{"formula": "SiH3N(CH3)2 adsorbed on a silicon-terminated C54 TiSi2(111) surface already carrying 3.7 N(CH3)2 per square nanometer", "case": "in-plane cell area 1.36 nm²", "xc": "rev-vdW-DF2", "remark": "an adsorbed state may be short-lived; it may split as it lands", "r(C–N) within the adsorbate [angstrom]": 1.45, "r(N–Si) within the adsorbate [angstrom]": 1.73, "longest intra-adsorbate Si-H bond length [angstrom]": 1.50}